Crystal	Case	Functional	Remark	Arrhenius parameter E_a for the rate constant from the adsorbed state at 250 °C [eV]	log10(k/s⁻¹) from the adsorbed state at 250 °C	lg(k_rev/s⁻¹), T = 250 °C	log10 of the fraction of impinging molecules that react at 250 °C
amorphous SiO2 with 4.1 OH per 100 Å² of surface	reaction O-H* + SiH3(NSi2H6) → O-SiH3* + disilazane, supercell area 1.45 nm², p_gas = 10 Pa	transition-state theory on HSE06-D3(BJ)//r2SCAN+rVV10	r2SCAN+rVV10 missed its lab check on sticking probabilities; one patch of a glass that a learned potential made; the slab has a lower form	0.67	4.6	1.7	-5.0